First-principles data

K2MnHgCl6 (space group P-1), (110) surface, 7.2 Å film by DFT-PBEsol (remark: not the ground state) -> surface formation energy 0.09 J/m²